Computed values

When the aqueous cleavage of the Si-H bond of SiH2(GeH3)-H (a cluster model of SiGe) by OH⁻ (3 further explicit waters, etchant at 1 mol/L, associative path) is calculated with ωB97M-V/SMD//B3LYP-D4 (remark: this method missed its lab check), the electronic energy of the product complex relative to the separated reactants is -92.4 kJ/mol.
When the aqueous cleavage of the Si-O bond of Si(OH)2-O in the ring Si(OH)2O(SiH2O)3 (a cluster model of SiO2) by water (helped by H3PO4) (3 further explicit waters, etchant at 1 mol/L, associative path) is calculated with ωB97M-V/SMD//B3LYP-D4 (remark: this method missed its lab check), the electronic energy of the product complex relative to the separated reactants is -37.8 kJ/mol.
When the aqueous cleavage of the Si-Ge bond of Si(GeH3)(OH)2-GeH3 (a cluster model of SiGe) by water (helped by ethylenediamine) (3 further explicit waters, etchant at 1 mol/L, associative path) is calculated with ωB97M-V/SMD//B3LYP-D4 (remark: this method missed its lab check), the electronic energy of the product complex relative to the separated reactants is -149.3 kJ/mol.
When Si-O cleavage by aqueous HF/H3PO4 in a Si(OH)3-OSi(OH)3 cluster representing SiO2 (3 further explicit waters, etchant at 1 mol/L, its parts already together, associative path) is calculated with ωB97M-V/SMD//B3LYP-D4 (remark: this method missed its lab check), the electronic energy of the product complex relative to the separated reactants is -71.0 kJ/mol.
When the aqueous cleavage of the Si-O bond of SiF2-O in the ring SiF2O(SiH2O)4 (a cluster model of SiO2) by HF with H3O⁺ (3 further explicit waters, etchant at 1 mol/L, its parts already together, associative path) is calculated with ωB97M-V/SMD//B3LYP-D4 (remark: this method missed its lab check), the electronic energy of the product complex relative to the separated reactants is -40.3 kJ/mol.
We ran ωB97M-V/SMD//B3LYP-D4 on the aqueous cleavage of the Si-Ge bond of Si(GeH3)(OH)2-GeH3 (a cluster model of SiGe) by HF2⁻ with NH4⁺ (3 further explicit waters, etchant at 1 mol/L, its parts already together, associative path) (remark: this method missed its lab check) and found that its electronic energy of the product complex relative to the separated reactants is -151.3 kJ/mol.
When the reaction of the GeO2 model cluster Ge(OH)3-OGe(OH)3 with HF2⁻ and NH4⁺ in water that breaks the Ge–O bond (3 further explicit waters, etchant at 1 mol/L, its parts already together, associative path) is calculated with ωB97M-V/SMD//B3LYP-D4 (remark: this method missed its lab check), the electronic energy of the product complex relative to the separated reactants is -67.5 kJ/mol.
When Si–N bond cleavage in the silicon oxynitride cluster model Si(OSiH3)(NH2)2-NHSiH3 by OH⁻ in aqueous solution (3 further explicit waters, etchant at 1 mol/L, associative path) is calculated with ωB97M-V/SMD//B3LYP-D4 (remark: this method missed its lab check), the electronic energy of the product complex relative to the separated reactants is -99.1 kJ/mol.
We ran ωB97M-V/SMD//B3LYP-D4 on the aqueous cleavage of the In-O bond of In(OH)2(H2O)-OGa(OH)2(H2O) (a cluster model of an oxide of In, Ga, Zn or Sn, such as IGZO or ITO) by H3PO4 (3 further explicit waters, etchant at 1 mol/L, a path on which the metal first binds the new group) (remark: this method missed its lab check; includes the metal's uptake of water; the metal may hold too few waters; forms with a further bridge, which can be much lower, were left out) and found that its electronic energy of the product complex relative to the separated reactants is -139.7 kJ/mol.
When the wet-etch step in which aqueous F⁻ breaks the Ge-Si bond of the SiGe cluster model Ge(SiH3)(OH)2-SiH3 (no further explicit waters, etchant at 1 mol/L, associative path) is calculated with ωB97M-V/SMD//B3LYP-D4 (remark: this method missed its lab check; with so few waters the separated reactants lie too high, so the etchant seems too reactive), the electronic energy of the product complex relative to the separated reactants is -48.5 kJ/mol.
When Si–Si bond breaking by F⁻ attack on Si(OH)3-SiH3 in water (cluster model for Si) (4 further explicit waters, etchant at 1 mol/L, associative path) is calculated with ωB97M-V/SMD//B3LYP-D4 (remark: this method missed its lab check), the electronic energy of the product complex relative to the separated reactants is -151.1 kJ/mol.
When the aqueous cleavage of the Si-N bond of SiCl(OH)2-NHSiH3 (a cluster model of nitride with leftover Cl) by H3PO4 (3 further explicit waters, etchant at 1 mol/L, associative path) is calculated with ωB97M-V/SMD//B3LYP-D4 (remark: this method missed its lab check), the electronic energy of the product complex relative to the separated reactants is -102.2 kJ/mol.